Compound & Symmetry & Case & Theory & Result \\
\hline
ordered Ge0.5Si0.5S2 & I-4 & - & PBE+D3 & electron band mass 0.79 mₑ \\
Hf2Si3C5 & R3m & ε_biax = +3% in the (0001) plane & PBE & lattice strain perpendicular to the (0001) planes -1.677 % \\